When a Ga atom (bonded to 4 O; 3.54 Å from the defect) at an O vacancy (charge +2; the missing O was bonded to 1 Ga and 3 Zn; nearest metals Zn at 2.1 Å, Zn at 2.6 Å, Zn at 2.7 Å, Ga at 2.9 Å and In at 3.5 Å) in amorphous InGaZnO4 is calculated with LAK on r²SCAN geometries (remark: such values missed their lab check; a learned potential made the glass), the nuclear quadrupole coupling constant C_Q of ⁷¹Ga is 18.4 MHz.